Calculated properties

With DFT-PBEsol, we obtain for Sc2InAlN4 (Pm) a calculated direct gap Eg,dir of 2.108 eV.